formula; space group; case; functional; remark; result
Pt2CuIn; #123; DFT-r2SCAN optimised crystal structure; PBEsol + Boltzmann transport with a constant mean free path; not checked against measurements; "transverse orbital magnetoresistance Δρ/ρ (averaged over three axes, with field times mean free path at 100 T nm) 2.2 %; transverse orbital magnetoresistance Δρ/ρ (averaged over three axes, with field times mean free path at 1000 T nm) 58 %; longitudinal orbital magnetoresistance Δρ/ρ (averaged over three axes, with field times mean free path at 100 T nm) 1.0 %; longitudinal orbital magnetoresistance Δρ/ρ (averaged over three axes, with field times mean free path at 1000 T nm) 22 %"
a free-standing (10-10) film of 12 cation layers cut from α (corundum, R-3c) Al2O3; -; indexed on a 4.8 × 4.8 × 13.0 Å cell, with 3 HF taken up on each face per 62 Å² cell; r²SCAN+rVV10; not checked against measurements; "mean bond length of F bound to 1 cation (at the surface) 1.71 Å; mean Bader charge of F bound to 1 cation (at the surface) -0.85 e; mean bond length of F bound to 2 cations (at the surface) 1.86 Å; mean Bader charge of F bound to 2 cations (at the surface) -0.88 e; mean bond length of O bound to 2 cations (at the surface) 1.74 Å; mean Bader charge of O bound to 2 cations (at the surface) -1.63 e"
the gas-phase reaction Al(CH3)I2 → AlI + CH3I; -; -; ωB97M(2)//PBE0-D3(BJ); not checked against measurements; reaction enthalpy at 298 K 254.9 kJ/mol
MoO(OH)Br2* + H* → MoOBr2* + H2O* step on the (110) surface of Mo; -; -; harmonic transition-state theory on rev-vdW-DF2; "this method missed its lab check on barriers; only an estimate, as no saddle converged; further bonds break past the saddle"; "log10 of the forward rate constant in s⁻¹ (200 °C, per site at unit coverages) -1.6; log10 of the forward rate constant in s⁻¹ (300 °C, per site at unit coverages) 1.0; log10 of the forward rate constant in s⁻¹ (400 °C, per site at unit coverages) 2.8; log10 of the backward rate constant in s⁻¹ (300 °C, per site at unit coverages) 12.3"
the gas-phase dissociation TiCl3(NH3) → TiCl3 + NH3; -; -; PBE0-D3(BJ)//ωB97X-D3(BJ); not checked against measurements; bond dissociation energy at 0 K 1.27 eV
NbF5 + HCl → NbClF4 + HF (gas-phase protonolysis); -; -; transition-state theory with Eckart tunneling on ωB97M-V//ωB97X-D3(BJ); this method missed its lab check on rates; "log10 of the reaction probability per collision (100 °C, high-pressure limit) -7.9; log10 of the reaction probability per collision (200 °C, high-pressure limit) -7.0; log10 of the reaction probability per collision (300 °C, high-pressure limit) -6.4; log10 of the reaction probability per collision (400 °C, high-pressure limit) -6.0"
a-Ta2O5 (4.7 OH/nm²); -; reaction O-H* + MoO2Br2 → O-MoOBr2(OH)*, supercell area of 1.27 nm²; r²SCAN+rVV10; "this method missed its lab check on barriers; a higher saddle may lie on the way; one patch of a glass that a learned potential made; other bonds change too; the slab has a lower form"; transition-state energy (relative to the separated reactants) -1.39 eV
free-standing (010) slab of nonpolar orthorhombic (Pbcn) ZrO2 with 6 cation layers; -; Miller indices referred to a 5.0 × 5.6 × 5.2 Å cell, clean surface; one-shot HSE06 on r²SCAN+rVV10 orbitals and geometries; "not checked against measurements; the Pbcn crystal isn't quite a minimum; the film left that phase as it relaxed, and what it became depends on the search"; "excess energy per surface area (mean of both faces, relative to the crystal) 1.282 J/m²; energy relative to the bulk monoclinic (P21/c) phase 456.3 meV per cation"
interstitial H in amorphous In-Ga-Zn oxide (In:Ga:Zn = 1:3:6); -; 154-atom sample no. 5; HSE06 (relaxed in HSE06) + transition-state theory with r²SCAN prefactors; "a learned potential made the glass; the activation energy is too high, to judge by measurements"; "log10 of the defect's diffusivity in cm²/s (charge +1, at 100 °C) -17.3; log10 of the defect's diffusivity in cm²/s (charge +1, at 200 °C) -14.2; log10 of the defect's diffusivity in cm²/s (charge +1, at 300 °C) -12.1; log10 of the defect's diffusivity in cm²/s (charge +1, at 400 °C) -10.6"
low-density a-SiO2; -; one He atom; PBE0-D3(BJ) on r²SCAN+rVV10 geometries; "not checked against measurements; the glass is a bond-switching model; in some cells what the saddle joins is unconfirmed, or the top is approximate, as no saddle converged"; "barrier to permeation (highest point of the easiest path through the glass, relative to the free gas, median over 5 cells) -0.02 eV; barrier to diffusion (highest point of the easiest path through the glass, relative to the lowest site, median over 5 cells) 0.03 eV"
freestanding (-111)-oriented monoclinic HfO2 (P21/c) thin film with a thickness of 8 cation layers; -; 4 H2O(ads) per side per cell, cell area 44 Å²; one-shot HSE06 on r²SCAN+rVV10 orbitals and geometries; "not checked against measurements; some molecules are loosely bound and turn easily; sensitive to the arrangement of H"; change in ionisation energy from the bare film (from the bulk band edge, mean of both faces) -1.82 eV
the reaction SiH2OC(CF3)(CHC(CF3)(O))* → hfac* + SiH2* on Cu(111); -; hfac: hexafluoroacetylacetonate; optB88-vdW//rev-vdW-DF2; not checked against measurements; reaction energy (each species adsorbed separately) 0.65 eV
Cl_O in amorphous Ga-Zn oxide (Ga:Zn = 1:5); -; Fermi level at the CB minimum, reservoirs ½Cl2 and ½O2; hybrid DFT (HSE06); "a learned potential made the glass; not checked against measurements"; standard deviation over sites of the formation energy (charge +1) 0.63 eV
CH(ads) → C(ads) + H(ads) on CoAl(110) with Al/Co termination; -; -; harmonic transition-state theory on RPBE//rev-vdW-DF2; a lower minimum than the products' lies just after the saddle; log10 of the backward rate constant in s⁻¹ (300 °C, per site at unit coverages) 4.3
H3O⁺-assisted cleavage of the Ga–O bond by HF in water for the Ga(OH)2(H2O)-OGa(OH)2(H2O) cluster model of Ga2O3; -; microsolvated by 3 additional H2O, c(preassociated etchant) = 1 mol/L, entering ligand first adds to the metal center; ωB97M-V/C-PCM//B3LYP-D4; "this method missed its lab check; the change with temperature is unreliable; the metal has fewer neighbors than in many solids, so may react far more easily than its film; the metal may hold too few waters; ωB97M-V's barriers on metals are below measured ones; forms with a further bridge, which can be much lower, were left out"; log10 of the Eyring rate per bond in s⁻¹ (80 °C, 1 mol/L of preassociated etchant) 3.8
amorphous InGaZnO4; -; "O atom (bonded to 2 In and 2 Zn; 2.61 Å from the defect) at an O vacancy holding two H (charge +2; as one H on metal and a hydroxyl; the missing O was bonded to 1 In and 2 Ga; nearest metals Ga at 1.9 Å, Ga at 2.1 Å, In at 2.3 Å, Zn at 2.9 Å and Zn at 3.1 Å)"; HSE06 on r²SCAN geometries; "such values missed their lab check; a learned potential made the glass; includes a lasting rearrangement of the glass"; quadrupole coupling C_Q of ¹⁷O -2.94 MHz
substitution of NH3 for H2O in aqueous [Pb(NH3)4(H2O)]²⁺ to form [Pb(NH3)5]²⁺; -; -; LC-ωPBE-D3(BJ)/SMD//B3LYP-D4 with no outer waters; "the same calculation in ωB97M-V/SMD missed its lab check; the method's mean absolute error on like measurements is 8.8 log units"; log10 of the binding constant at 25 °C 0.1
gaseous ZnMe(dmae); -; name: (2-dimethylaminoethoxo)(methyl)zinc; ωB97M-V without VV10//ωB97X-D3(BJ); -; dipole moment 4.27 D
ferroelectric o-phase (Pca21) Hf0.5Zr0.5O2 (001) layer between two grounded Mo (110) contacts; -; 8 cation planes thick, ordered alloy, bcc Mo strained to fit the film, abrupt single-domain model, polarization counted from cubic fluorite, with 1 O added for each outermost cation at its top interface, polarized away from the top interface, planes counted from the interface that the polarization points away from; r²SCAN+rVV10; not checked against measurements; out-of-plane polar cation-anion offset in cation plane 7 0.27 Å
polar orthorhombic (Pca21) Hf0.5Zr0.5O2 with Al on 12.5% of the cation sites and compensating vacancies on 3.12% of the O sites; -; (001) film, 0% biaxial strain, one Hf14Zr14Al4O62 SQS; r²SCAN+rVV10; "not checked against measurements; a more distorted form of the stress-free polar phase is lower"; mean optical permittivity 4.68
GaAs (space group F-43m) doped with Be to 1.4×10²¹ cm⁻³ (6.25% substitution of Ga); -; periodically repeated neutral dopants, lattice constants fixed at the undoped r2SCAN values, no SOC; DFT (r2SCAN); the same calculation in HSE06 missed its lab check; "rise of the absorption edge (undoped host with as many holes in rigid bands) 0.641 eV; optical effective mass (undoped host with as many holes in rigid bands) 0.435 m_e; unscreened plasma energy (undoped host with as many holes in rigid bands) 2.09 eV"
gas-phase reaction TeH(iPr) → TeH + iPr; -; -; PBE0-D3(BJ); -; "Te-C distance to the leaving ligand in the reactant 2.171 Å; total Wiberg-Mayer bond order to the leaving ligand 0.95; relaxed force constant of the bond that breaks 186 N/m; Bader charge on the leaving ligand in the reactant -0.13 e; electronic dissociation energy to unrelaxed fragments 262 kJ/mol"
aqueous-phase reaction of HO2⁻ with the silicon cluster model Si(OH)3-SiH3 that breaks the Si–Si bond but not the O–O bond; -; explicit solvation by 3 further H2O, 1 mol dm⁻³ etchant, by an associative mechanism; DLPNO-CCSD(T)/CBS//B3LYP-D4 plus ωB97M-V/SMD solvation; this method missed its lab check; "Gibbs energy barrier at 25 °C (largest rise from the reactants or any minimum reached first) 49.5 kJ/mol; log10 of the Eyring rate per bond in s⁻¹ (25 °C, 1 mol/L of etchant) 4.1"
F-doped silicon oxide (SiOF) with 7 at.% F (amorphous Si36F8O68 model); -; reaction Si-O + HF → Si-F + H-O of one molecule with one Si-O bond, cleavage of one 1.62 Å bond selected for a low-lying TS, attacked Si coordinated to 1 F and 3 O, departing O to 2 Si, bond angle 122° at that O; r²SCAN+rVV10; "this method missed its lab check on reaction energies; the glass is a bond-switching model; the attacked bond doesn't fully break"; "free energy of reaction (each gas at 1 bar, 25 °C) 0.27 eV; free energy of reaction (each gas at 1 bar, 400 °C) 0.80 eV; free energy of reaction (each gas at 1 bar, 900 °C) 1.47 eV"
AlN(10-10) (clean surface); -; C atom (bonded to 3 H and Al) of intact adsorbed AlMe2Cl, at a coverage of 1.08/nm²; r²SCAN ΔSCF on r²SCAN+rVV10 geometries; "not checked against measurements; at best metastable, as a reacted form is lower"; "core-level C 1s binding-energy shift (relative to C bonded to 3 H and Al in gaseous AlMe2Cl) -1.18 eV; initial-state part of the C 1s shift (relative to C bonded to 3 H and Al in gaseous AlMe2Cl) 0.05 eV; final-state (screening) part of the C 1s shift (relative to C bonded to 3 H and Al in gaseous AlMe2Cl) -1.23 eV"
clean (100)-oriented TiN surface; -; "reaction [C4H10O3P]* + Mo(PhEt)2 → [C4H10O3P]Mo(PhEt)* + PhEt (Mo(PhEt)2 = bis(ethylbenzene)molybdenum) at a full inhibitor layer of butylphosphonic acid (bound by BuPO3H2 → PC4H10O3* + ½ H2; 5.6 per nm²), less one molecule per cell,, 1.78 nm² surface unit cell, gas-phase pressure of 10 Pa"; transition-state theory on r²SCAN+rVV10; "not checked against measurements; from a constrained structure, not a true saddle; its electronic state is in doubt; with estimated vibrations"; "log10 of the prefactor of the reaction from the adsorbed state in s⁻¹ (250 °C) 12.8; log10 of the rate constant of the reaction from the adsorbed state in s⁻¹ (250 °C) -38.9"
gas-phase reaction MoO(NMe2)4 → Mo(O)H(NMe2)3 + MeN=CH2; -; -; ωB97M(2)//PBE0-D3(BJ); not checked against measurements; activation enthalpy at 298 K (one step) 170.1 kJ/mol
otherwise H-covered Ge(001)-2×1; -; "reaction C2H4(g) → C2H4* (addition to dangling bonds; one C atom bonds to each site) at the two atoms of one dimer (bare Ge and bare Ge), 2.56 nm² cell"; transition-state theory on r²SCAN+rVV10; this method missed its lab check on barriers; "log10 of the rate of crossing the barrier in s⁻¹ (from the gas at 1 Torr, per free site, 300 °C) 4.7; log10 of the rate of crossing the barrier in s⁻¹ (from the gas at 1 Torr, per free site, 400 °C) 4.3; log10 of the rate of crossing the barrier in s⁻¹ (from the gas at 1 Torr, per free site, 500 °C) 4.0; log10 of the rate constant of crossing the barrier in s⁻¹ (from the adsorbed state, 300 °C) 9.9; log10 of the rate constant of crossing the barrier in s⁻¹ (from the adsorbed state, 400 °C) 10.3; log10 of the rate constant of crossing the barrier in s⁻¹ (from the adsorbed state, 500 °C) 10.5"
zinc-blende CdS; #216; C incorporated on the S sublattice; G0W0@r²SCAN + r²SCAN relaxation energies; "a charge may not be stable; not converged with the cell's size; not checked against measurements"; transition level above valence band (-1/-2) 2.21 eV
gas-phase reaction MoO2Br2 + cyclo[OSiH2OSiH2] → MoO2(OSiH2OSiH2Br)Br; -; "second reactant: a molecular model of a siloxane ring of two Si; surface modeled: silica"; CCSD(T)//ωB97X-D3(BJ); not checked against measurements; reaction enthalpy at 298 K -109.9 kJ/mol
gas-phase reaction SiH3(NMe2) + NH3 → SiH3(NH2) + HNMe2; -; -; transition-state theory on CCSD(T)//PBE0-D3(BJ); "not checked against measurements; the barrier from the reactants' complex may be much higher"; "log10 of the rate per molecule in s⁻¹ under 100 Pa of the co-reactant (200 °C) -10.6; log10 of the rate per molecule in s⁻¹ under 100 Pa of the co-reactant (300 °C) -8.4; log10 of the rate per molecule in s⁻¹ under 100 Pa of the co-reactant (400 °C) -6.9"
the reaction NO* → N* + O* on Si-terminated hexagonal MoSi2(10-11); -; -; harmonic transition-state theory on RPBE//rev-vdW-DF2; -; "log10 of the forward rate constant in s⁻¹ (200 °C) 12.3; log10 of the forward rate constant in s⁻¹ (300 °C) 12.4; log10 of the forward rate constant in s⁻¹ (400 °C) 12.5; log10 of the backward rate constant in s⁻¹ (300 °C, per site at unit coverages) -9.6"